Calculated properties

formula  space group  system  method  remark  result
Si–C bond scission by water in the low-k SiOCH cluster model Si(CH3)(OH)2–CH3 under aqueous conditions  -  3 additional explicit waters, pure water, dissociative mechanism  PBE0-D3(BJ)/SMD//B3LYP-D4  this method missed its lab check  Gibbs energy of the reactant complex relative to the separated reactants (25 °C) 7.7 kJ/mol; Gibbs energy of the first transition state relative to the separated reactants (Si-C breaks and 3 H transfers, 25 °C) 189.3 kJ/mol; Gibbs energy of the intermediate relative to the separated reactants (with the bond broken and nothing in its place, 25 °C) 110.2 kJ/mol; Gibbs energy of the product complex relative to the separated reactants (25 °C) -77.3 kJ/mol
4H-SiC  -  (Ge_{Si}–V_{C}) defect complex, hk configuration, Si(h) and C(k) sites, total magnetic moment 0 μ_B for q = +2 and 1 μ_B for q = +1  HISS + one-dimensional multiphonon theory with HSE06 coupling  the carrier changes its orbital on the way; such values missed their lab check badly, and real capture can be far faster  direct multiphonon capture cross-section at 300 K (hole capture at charge +1) 3.3e-23 cm²
TiN  Fm-3m  Be on N's site, rich limits set by the pure elements or spontaneous vacancies, ignoring other compounds  r2SCAN  not checked against measurements  solution energy (Ti-rich, Be from bulk Be) 2.20 eV; solution energy (N-rich, Be from bulk Be) 4.42 eV
baddeleyite-type HfO2  -  (La_{Hf}–Nb_{Hf}) defect complex, charge 0, atom: O with 1 Nb at 1.87 Å, 1 Hf at 2.17 Å and 1 La at 2.32 Å, 1.9 Å from the defect  r2SCAN ΔSCF  such values missed their lab check  core-level O 1s binding-energy shift (relative to the same site in the perfect crystal) 0.15 eV; core-level O 1s binding-energy shift (relative to the mean over O's sites in the perfect crystal) -0.09 eV; initial-state part of the O 1s shift (relative to the same site in the perfect crystal) 0.44 eV; final-state (screening) part of the O 1s shift (relative to the same site in the perfect crystal) -0.29 eV
amorphous In-Zn oxide (In:Zn = 1:5)  -  O atom (bonded to 1 In and 3 Zn; 2.57 Å from the defect) at an O vacancy (charge +2; the missing O was bonded to 4 Zn; nearest metals Zn at 1.7 Å, Zn at 2.4 Å, Zn at 2.7 Å, Zn at 2.9 Å and In at 3.1 Å)  HSE06 on r2SCAN geometries  such values missed their lab check; a learned potential made the glass; includes a lasting rearrangement of the glass; the sign means little, as η is near 1  quadrupole coupling C_Q of ¹⁷O -2.16 MHz
gaseous ZrCl3(NHMe)  -  name: trichloro(methylamido)zirconium  binary-encounter-Bethe (BEB) theory on G0W0 levels//ωB97X-D3(BJ)  not checked against measurements  total electron-impact ionization cross section at 12 eV 0.292 Å²; total electron-impact ionization cross section at 15 eV 2.91 Å²; total electron-impact ionization cross section at 20 eV 7.75 Å²; total electron-impact ionization cross section at 30 eV 14.1 Å²; total electron-impact ionization cross section at 50 eV 19.1 Å²; total electron-impact ionization cross section at 70 eV 20.0 Å²
amorphous SiBCN with 8% H (modelled as Si28B24N54C8H10)  -  reaction Si-N + CH3OH → Si-OCH3 + H-N of one molecule with one Si-N bond, at one 1.79 Å bond picked as typical, with the attacked Si bonded to 4 N, and the leaving N to 3 Si at angles of 114° and 132° to the bond  r2SCAN on r2SCAN+rVV10 geometries  barely checked against measurements; the glass is a bond-switching model; other bonds change too; this glass's gap and easiest reactions may be those of defects; probably about 0.2 eV too low, to judge by coupled cluster on molecules; the attacked bond doesn't fully break  transition-state energy (relative to the free gas and the empty glass) 3.30 eV; activation barrier (from the molecule's lowest state beside the bond) 3.55 eV
α-In2Se3-prototype monolayer GaInSe2Te (top to bottom Se-In-Te-Ga-Se)  -  reversed form, fourfold metal above, in the cell of the polar form with fourfold metal below  r2SCAN+rVV10  not checked against measurements  valence band maximum relative to the vacuum above (at 0.13 of the way from Γ to M) -4.771 eV; conduction band minimum relative to the vacuum above (at Γ) -4.304 eV
one Ca atom on free-standing monolayer 1T-PtSe2 with one Se vacancy in the upper face  -  -  r2SCAN+rVV10  not checked against measurements  barrier to pass through the sheet from where it lands (from above) 2.23 eV; barrier to pass through the sheet from where it lands (from below) 1.84 eV
OH-functionalized amorphous SiO2 at 4.1 OH/nm²  -  etch step (*O)2SiF2 + SF4(g) → (*O)SiF3 + *OSF3 (SF4 breaking the Si-O back bond; once the site has reacted with 1 HF), cleavage of the 1.61 Å bond of the Si initially coordinated by F at 1.57 and 1.58 Å and O at 1.59 and 1.61 Å, cell area 1.45 nm²  transition-state theory on HSE06-D3(BJ)//r2SCAN+rVV10 with a CCSD(T) cluster correction  r2SCAN+rVV10 missed its lab check on barriers; a higher saddle may lie on the way; a lower path may exist; one patch of a glass that a learned potential made; one site of one small amorphous model; the surface is metastable, as it has a lower form  log10 of the rate of crossing the barrier in s⁻¹ (from the gas at 1 Torr, per free site, 25 °C) -4.9; log10 of the rate of crossing the barrier in s⁻¹ (from the gas at 1 Torr, per free site, 250 °C) -2.6; log10 of the rate of crossing the barrier in s⁻¹ (from the gas at 1 Torr, per free site, 600 °C) -1.2; log10 of the rate constant of crossing the barrier in s⁻¹ (from the adsorbed state, 25 °C) -2.6; log10 of the rate constant of crossing the barrier in s⁻¹ (from the adsorbed state, 250 °C) 3.3; log10 of the rate constant of crossing the barrier in s⁻¹ (from the adsorbed state, 600 °C) 6.4
Al(CH3)2(a) + NiCl2(a) → Al(CH3)2Cl(a) + NiCl(a) on a Ni(111) surface  -  -  r2SCAN+rVV10//rev-vdW-DF2  this method puts whole depositions too far uphill; a bond is so stretched that an adsorbate may be little more than its pieces; a pose with a barely broken bond is lower  reaction energy (each species adsorbed separately) 0.24 eV
transition state 4 for H3PO4-mediated Si-O bond scission in SiF3-OSiH3, a cluster model of SiO2, in aqueous solution  -  1 further explicit water, etchant at 1 mol/L, associative path; at this point: H transfer  ωB97M-V/SMD//B3LYP-D4  -  Si-O Wiberg bond order (bond to the leaving group) 0.36; intrinsic atomic orbital charge on the central Si 1.97 e; intrinsic atomic orbital charge on the leaving O -0.81 e
clean W(110) surface  -  band of the symmetric W-O stretch of O bonded to C and two W (mixed with the Mo-C stretch of C bonded to Mo and O; 2 modes per cell) at the reacting site after the step Mo(CO)6 → Mo(CO)5* + CO*, 1.1 nm² surface cell  PBEsol  such values missed their lab check in r2SCAN+rVV10; the product may have lower forms  harmonic wavenumber (intensity-weighted mean) 431 cm-1
substitutional nitrogen (N_O) near the interface in an amorphous Al2O3-on-In3GaZn2O8 stack, both layers amorphous  -  at a depth of 2.4 Å in amorphous In3GaZn2O8 from interface 1, with 2 Ga and 1 Zn nearest neighbors  HISS  one site in one model; a metastable level in HSE06; includes a wider rearrangement of the stack; not converged with the cell's size; the same calculation in HSE06 missed its lab check  transition level above valence band of amorphous In3GaZn2O8 (+3/+2) 1.94 eV; transition level above valence band of amorphous In3GaZn2O8 (+1/0) 1.72 eV
shorted thin-film capacitor of wurtzite-structured Al0.67Sc0.33N(0001) with Ti-terminated TiN(111) as top and bottom electrodes  -  8 cation planes thick, ordered alloy with zigzag chains of the rarer cation, rock-salt TiN strained to fit the film, single domain, with In in place of all the outermost cations at its top interface, polarized toward the top interface, at the interface that the polarization points toward  r2SCAN+rVV10  not checked against measurements; the electrode is strained by up to 5.6%; an interface reacted; the film reconstructed here  distance from the film's outermost cations to the electrode's first plane 2.83 Å; buckling of the electrode's first plane 0.07 Å; Bader charge of the nearer half of the electrode 12.22 e/nm²; mean Bader charge of the film's outermost N -1.58 e; greatest height of the film's N beyond its outermost cations 1.70 Å
aqueous oxidation of the Si-Si bond of Si(OH)3-SiH2PH2 (a cluster model of phosphorus-doped silicon) by peracetic acid  -  extra explicit H2O: 3, etchant: 1 mol/L, reaction type: multistep oxidation  ωB97M-V/C-PCM//B3LYP-D4  this method missed its lab check; the change with temperature is unreliable  log10 of the Eyring rate per bond in s⁻¹ (80 °C, 1 mol/L of etchant) -1.2
second transition state in the aqueous cleavage of the Si-Si bond of SiH(SiH3)(OH)-SiH3 (a cluster model of silicon) by HF with H3O⁺  -  3 further explicit waters, etchant at 1 mol/L, its parts already together, associative path; at this point: H transfer  B3LYP-D4/C-PCM  -  Si-Si distance (bond to the leaving group) 2.349 Å; magnitude of the imaginary frequency 472 cm-1
the reaction CH3CH2I* → CH2CH2I* + H* on Mo(110) precovered with 1.7 PhEt per nm²  -  1.75 nm² cell, PhEt: ethylbenzene  r2SCAN+rVV10//rev-vdW-DF2  the same calculation in rev-vdW-DF2 missed its lab check on clean surfaces' barriers; the layer rearranges into a higher form than its reference, and a lower one may exist; the search may have missed a lower arrangement of the layer; any barrier to entering the layer is left out; the saddle is mainly another motion than the bond's breaking; a reactant or product has no intact minimum; further bonds break past the saddle  energy of the transition state relative to the gas-phase reactant -1.15 eV
Cu2Al3  No. 164  randomly placed Cu atoms on Al sites, 10% of Al sites, equivalent to 6.0 per 100 total lattice sites, no thermal vibrations, isotropic average  PBEsol + Kubo-Greenwood  -  residual resistivity 12.5 μΩ cm; residual resistivity per defect concentration 2.1 μΩ cm per % of sites
(V_O + 2H) defect near the interface of orthorhombic Hf0.5Zr0.5O2(100) on an amorphous SiO2 layer  -  5.7 Å from interface 1 on the amorphous SiO2 side  HSE06  one site in one model; a metastable level; this method missed its lab check  transition level above valence band of orthorhombic Hf0.5Zr0.5O2 (+1/0) 1.08 eV
the second transition state in the aqueous oxidation of the Si-Si bond of SiH(OH)2-SiH3 (a cluster model of silicon) by H2O2 with HCl  -  3 further explicit waters, etchant at 1 mol/L, its parts already together, multistep oxidation; at this point: Si-O forms, Si-Si breaks, O-O breaks and H transfer  ωB97M-V/SMD//B3LYP-D4  -  Si-Si Wiberg bond order (bond to the leaving group) 0.67; intrinsic atomic orbital charge on the central Si 1.35 e; intrinsic atomic orbital charge on the leaving Si 0.30 e
lone molybdenum adatom on a pseudomorphic Pd monolayer film on Cu(111)  -  -  r2SCAN+rVV10  a lower site may have been missed; the adatom is metastable, as it's lower once it enters or rearranges the surface; the adatom is partly embedded, or the surface buckles under it; the added element's arrangement is assumed  height above the clean surface's outermost atom (at its lowest site) 2.05 Å; Bader charge (at its lowest site) 0.82 e; magnitude of its Hirshfeld spin moment (at its lowest site) 2.51 μB
Au(111) clean surface  -  reaction WF6 → WF5* + F* (dissociative adsorption), 1.16 nm² supercell  r2SCAN+rVV10  this method missed its lab check on barriers  activation barrier (from the adsorbed state) 2.00 eV; transition-state energy (relative to the separated reactants) 1.59 eV; overall barrier (largest rise from any state to a later one) 2.00 eV
an O vacancy holding one H in amorphous In-W oxide (In:W = 14:1)  -  mean over sites  DD-PBE0  a learned potential made the glass; not checked against measurements; single trapped electrons weren't searched, and may be lower in hybrids; some of its traps are shallow in r2SCAN, and may ionise in a larger cell; leaves out sites that trap nothing; at some sites another trap is over 1 eV lower  transition level below conduction band (+1/-1) -0.90 eV; transition level below conduction band (+1/-1, after any downhill hop at each charge) -0.98 eV
S substituting for Al at the Σ3 (112)[1-10] symmetric tilt grain boundary in L12 Al3Sc  -  1.22 solute atoms per nm²  r2SCAN  -  shortest S-Sc distance 2.61 Å; shortest S-Al distance 2.68 Å; Bader charge of the S solute -1.56 e; expansion normal to the boundary, relative to the clean one -0.01 Å
bare monoclinic ZrO2(-111)  -  Cl atom (bonded to Si, and to Zr of the surface; Cl-Si 2.20 Å, Cl-surface Zr 2.71 Å) of intact adsorbed SiHCl3, coverage 0.75 per nm²  r2SCAN ΔSCF on r2SCAN+rVV10 geometries  not checked against measurements; at best metastable, as a reacted form is lower  core-level Cl 2p3/2 binding-energy shift (relative to Cl bonded to Si in gaseous SiHCl3) -2.09 eV; initial-state part of the Cl 2p3/2 shift (relative to Cl bonded to Si in gaseous SiHCl3) -0.48 eV; final-state (screening) part of the Cl 2p3/2 shift (relative to Cl bonded to Si in gaseous SiHCl3) -1.61 eV
bare silicon (001) surface with a 2×1 reconstruction  -  band of the Si-H stretch of SiH bonded to three Si (one mode per cell) at the reacting site after the step Ge2H6(g) → Ge2H5* + H* (at neighbouring atoms of two dimers in one row (bare Si and bare Ge)), 2.4 nm² surface cell  PBEsol  the product may have lower forms  harmonic wavenumber 2069 cm-1
reaction Ru(Me-amd)2(CO)2* → Ru(Me-amd)2(CO)* + CO* on Al-terminated RuAl(100) precovered with 1.9 CH3CH(CH2)CH3 per nm²  -  1.61 nm² cell, Me-amd: N,N'-dimethylacetamidinate  optB88-vdW//rev-vdW-DF2  the same calculation in rev-vdW-DF2 missed its lab check on clean surfaces' barriers; the saddle has no imaginary mode on a rigid slab; DFT didn't follow the whole path  activation barrier from the adsorbed reactant 0.54 eV; energy of the transition state relative to the gas-phase reactant -2.38 eV
ZnSe  -  As_{Se}, [defect] = 1×10²⁰ cm⁻³, q = -1, ignoring scattering from mobile carriers  PBEsol (partly with r2SCAN force constants) + T-matrix and Boltzmann transport  the same calculation in r2SCAN missed its lab check on dopants that give free carriers; the change in the bonds probably reaches beyond the atoms calculated  lattice thermal conductivity at 300 K (with only the defect's mass change) 18.1 W/(m K)
reaction Ti(N(CH3)2)3(Cp)* → Ti(N(CH3)2)3* + (Cp)* on Si-terminated C54-TiSi2(111) precovered with 17.6 Ti per nm²  -  supercell area of 1.82 nm²  harmonic transition-state theory on optB88-vdW//rev-vdW-DF2  the same calculation in rev-vdW-DF2 missed its lab check on clean surfaces' barriers; the program warned about an electronic state; may be too fast, as any rise to the separated fragments isn't counted  log10 of the reaction probability per collision from the gas (300 °C) 0.0
bare bixbyite Sc2O3(111)  -  reaction Sc* + WCl6(g) → [1 W in Sc's place, with 3 Cl adsorbed]* + ScCl3(g) at a top Sc atom (originally bonded to 5 O), 1.67 nm² cell  r2SCAN+rVV10  not checked against measurements  reaction energy of the conversion -5.36 eV
reaction Ru(chd)(CO)3* → Ru(chd)(CO)2* + CO* on Ru/Si-terminated CsCl-type RuSi(110)  -  chd: 1,3-cyclohexadiene  optB88-vdW//rev-vdW-DF2  this method puts whole depositions too far uphill  reaction energy (each species adsorbed separately) -1.12 eV